First-principles data

compound & system & theory & remark & log10 of the reaction probability per collision from the gas (300 °C, if the layer doesn't block it) \\
\hline
the reaction Ir(EtCp)(CO)2* → Ir(EtCp)(CO)* + CO* on Ir(111) precovered with 1.9 (EtCp) per nm² & 1.61 nm² cell & harmonic transition-state theory on r²SCAN+rVV10//rev-vdW-DF2 & the same calculation in rev-vdW-DF2 missed its lab check on clean surfaces' barriers; may be too fast, as any rise to the separated fragments isn't counted & 0.0 \\